[PBEsol on HSE06 geometries] diamond cubic silicon (space group Fd-3m, no. 227), Au on a lattice site complexed with a C interstitial (Au_Si–C_i), charge -2, spin 1/2, about Cs symmetry, nucleus: Au with 5 Si at 2.42 to 2.52 Å, part of the defect, 3.48 Å from the atom with the most spin (remark: transition-metal guests' couplings missed their lab check; another electronic state than HSE06's): ¹⁹⁷Au isotropic hyperfine coupling constant = -6.90 MHz, gold-197 anisotropic hf parameter b (A∥ = a + 2b) = 10.6 MHz